* ordered Ga0.6Al0.4P0.4Sb0.6 [R3m, No. 160], +2.25% [11-20]/[1-100] shear strain: r2SCAN meta-GGA mean distance to the nearest neighbour 2.488 Å, shortest distance from P to its first shell of neighbours 2.373 Å, longest distance from P to its first shell of neighbours 2.506 Å
* HfRuIrAl [F-43m]: r2SCAN meta-GGA volume 15.2 Å³/atom
* calcium titanate (CaTiO3) [Imma, No. 74]: DFT (PBEsol) lowest optical phonon at the zone centre (negative if imaginary) -44.80 cm⁻¹
* Ag2GaGeSr [I4mm, No. 107]: DFT (PBEsol) elastic constant C33 111.7 GPa, elastic constant C44 35.19 GPa, Poisson's ratio (Hill average) 0.307, longitudinal speed of sound in a polycrystal 3.964 km/s, transverse speed of sound in a polycrystal 2.090 km/s, elastic Debye temperature 252.4 K
* MgZn3SeTe2S [Pm]: r2SCAN meta-GGA hole mass (harmonic mean over directions) 0.315 m_e
* L12 CuPd3: vdW-DF2 (remark: doubtful) mean Fermi velocity 2.766 10⁵ m/s
* AlCaPt [P4/nmm, No. 129]: DFT (PBEsol) bulk modulus 74 GPa
* B1 lead(II) sulfide: DFT (PBEsol) calculated band gap 0.19 eV; vs experiment: band gap 0.41 eV (cubic, 298 K)
* Z phase (CrNTa), -0.75% equibiaxial strain in (001): HSE06 hybrid DFT density of states within about 0.2 eV of the Fermi level 0.264 states/eV per atom, energy relative to the unstrained cell 3.400 meV/atom, mean in-plane stress, positive in tension -6.746 GPa
* FeHfInIr [F-43m, No. 216]: HSE06 hybrid DFT (remark: doubtful) calculated band gap 0.84 eV
* CaS3Sn2 [P-3m1, No. 164]: MS0 calculated band gap 0.72 eV
* ordered In0.25Al0.75P0.25Sb0.75 [R3m, No. 160], -3% uniaxial deformation along [11-20]: DD-r2SCANH+SOC calculated smallest direct gap 0.879 eV
* Ca3Al2Te6 [R3], -2% biaxial strain in the (0001) plane: r2SCAN meta-GGA (remark: doubtful: it relaxed to a cell whose proportions differ from the given one's by over 8%) mean electronic relative permittivity 5.197, long-wavelength refractive index (mean over directions) 2.280
* N2VW [Pmm2, No. 25]: DFT-LDA bulk modulus 407 GPa
* LaLi2ScTe4 [P2/m, No. 10]: HSE06 hybrid DFT calculated band gap 1.52 eV
* MgZn2Se3 [P-4m2]: BEEF-vdW hole mass (harmonic mean over directions) 0.383 m_e